compound; system; functional; remark; mean length of the stretching bonds [Å]
aminated monoclinic HfO2(001) covered with bridging NH2 (3.8 per nm²) and bridging OH (3.8 per nm²); "band of the Hf-Cl stretch of Cl bonded to Hf (the lower in wavenumber of 2 such; one mode per cell) at the reacting site after the step N-H* + HfCl4 → N-HfCl3* + HCl, 1.1 nm² per periodic cell"; rev-vdW-DF2; the product may have lower forms; 2.404
(0001)-oriented β-Si3N4 with 6.0 NH2 and 6.0 NH surface species per nm²; band of the antisymmetric Hf-N stretch of NH2 bonded to Hf (2 modes per cell) at the reacting site before the step N-H* + N-Hf(NH2)3* → (N)2Hf(NH2)2* + NH3 (earlier: HfCl4 binds at N-H and loses Cl as HCl, then NH3 replaces the grafted group's Cl with NH2, releasing HCl (three times)), 1.5 nm² per periodic cell; PBEsol; -; 2.100
α-cristobalite SiO2(101) surface with 4.9 single silanol groups per nm²; "band of the O-H stretch of weakly hydrogen-bonded OH bonded to Si (the higher in wavenumber of 2 such; one mode per cell) at the reacting site before the step O-HfI3* + H → O-HfI2* + HI (earlier: HfI4 binds at O-H and loses I as HI), 1.6 nm² per periodic cell"; rev-vdW-DF2; -; 0.977
Ru(0001), with a quarter layer of O in hcp hollows (2×2); "band of the C-H stretch of CH bonded to two C and Pt (the higher in wavenumber of 2 such; 3 modes per cell) at the reacting site after the step Pt(MeCp)Me3 → Pt(MeCp)Me2* + Me*, 1.0 nm² per periodic cell"; rev-vdW-DF2; the product may have lower forms; 1.089